{"compound": "ordered Hf0.125Ti0.875Si", "space_group": "Pmmm", "method": "DFT-PBEsol", "unit-cell parameter a [Å]": 3.647, "b-axis lattice constant [Å]": 7.618, "c lattice constant [Å]": 8.375, "volumetric mass density [g cm⁻³]": 5.269, "mean nearest-neighbor separation [Å]": 2.627}
{"compound": "ordered PdGe0.25Si0.75", "space_group": "R3", "method": "MACE-MPA-0 (machine-learned potential)", "bulk modulus B [GPa]": 117}
{"compound": "ScLiF4", "space_group": "R-3m", "method": "PW91", "remark": "doubtful", "harmonic average of the effective mass of holes over crystal directions [m_0]": 2.496}
{"compound": "Cu7InO4", "space_group": "P2/m", "method": "SevenNet-0+D3(BJ) (machine-learned potential)", "remark": "doubtful: it relaxed to a cell whose proportions differ from the given one's by over 8%", "volume per atom [Å3/atom]": 13.1}
{"compound": "Li2As3", "space_group": "C2/m", "method": "PBE+D3(BJ)", "volume per atom [Å3/atom]": 21.3}
{"compound": "IrLaBa2O6", "space_group": "R-3", "system": "-2.4% biaxial strain parallel to (0001)", "method": "PET-OMat-S (machine-learned potential)", "total energy per atom referenced to zero strain [meV atom⁻¹]": 7.604, "avg. in-plane stress (+ = tension) [GPa]": -2.859}
{"compound": "simple cubic As", "method": "DFT-PBE", "near-Fermi-level density of states (DOS, window half-width ≈ 0.2 eV) [states/eV per atom]": 0.419, "Fermi velocity averaged over the Fermi surface [10⁵ m/s]": 16.30}
{"compound": "ordered Sn0.125Si0.875", "space_group": "P-43m", "method": "DFT-r2SCAN", "computed band-gap energy [eV]": 0.39}